At the rVV10 level, C6H3F3 (C2/c) (at 2 GPa) shows an electron effective mass of 2.66 m₀.

According to PBEsol+DMFT, Co₂MnGa (P4/mmm) (P4/mmm-type order, 33% pairs of dissimilar atoms) has a largest lasting magnetic moment of any d shell in the paramagnetic regime of 3.417 Bohr magnetons and a largest unscreened (instantaneous) d-shell local moment of 3.607 Bohr magnetons.